Formula, Space group, Theory, Calculated band gap [eV]
Ac2GdLaO6, No. 6, r2SCAN, 4.25